a 4-layer stack of BN in Ab Ba Ab Ba stacking (site order: bottom to top, uppercase = anion) was studied in rev-vdW-DF2 (remark: not checked against measurements), where its ⟨φ⟩_2 − ⟨φ⟩_1 (layer averages of the electrostatic potential at the atoms, numbered from the lowest layer) equals 28.6 mV, its ⟨φ⟩_3 − ⟨φ⟩_2 (layer averages of the electrostatic potential at the atoms, numbered from the lowest layer) equals -0.1 mV and its ⟨φ⟩_4 − ⟨φ⟩_3 (layer averages of the electrostatic potential at the atoms, numbered from the lowest layer) equals -28.6 mV.